DFT-PBEsol predicts that the solute Bi on the (111) surface of Cu (Fm-3m) (unreconstructed, with the B step (close-packed, with a triangular microfacet), on the vicinal (332) surface with terraces 11.7 Å wide, one Bi per 7.6 Å of step, with Bi in place of a top-layer Cu atom in the terrace's middle) has a vertical distance above the unrelaxed terrace plane of 0.89 Å and a minimum Bi-Cu distance of 2.72 Å.